First-principles data

With DFT (PBEsol), we obtain for wurtzite Al0.75Sc0.25N with Zn on 2.08% of the cation sites and Si on 2.08% of the cation sites (stress-free, one quasi-random Al34Sc12SiZnN48 cell, single domain) (remark: not checked against measurements) a piezoelectric constant e33 of 2.25 C/m2, a piezoelectric constant e31 of -0.72 C/m2, a piezoelectric constant e15 of -0.30 C/m2 and an effective e31 of a clamped film of -1.96 C/m2. Calculations on FE-phase HfO2 (Pca21) with [Y] = 12.5% of cation sites, compensating [V_O] = 3.12% of O sites and the dopants filling consecutive cation c-planes one by one (zero stress, Hf28Y4O62 supercell, single domain, axis 1 ∥ long axis, axis 3 ∥ P (fluorite reference)) with HSE06 hybrid DFT (remark: not checked against measurements; a more distorted form of the stress-free polar phase is lower) yield a piezoelectric constant e33 of -0.97 C/m2, a piezoelectric constant e31 of -1.28 C/m2, a piezoelectric constant e32 of -1.02 C/m2, a piezoelectric constant e15 of -0.10 C/m2 and a piezoelectric constant e24 of 0.49 C/m2.